Task: estimate the HSE06 hybrid DFT result for Li9GeAsS (space group #44).
Answer: calculated least direct gap 0.49 eV, density 2.37 g/cm³ and energy above competing phases 56 meV/atom